| crystal | functional | ε(0) | energy released on binding H2O [kJ/mol] | ρ [g cm⁻³] |
|---|---|---|---|---|
| CAN-type SiGeO4 with 12 CH2 bridges | The DFT code (rVV10) | 4.09 | 47.0 | 2.15 |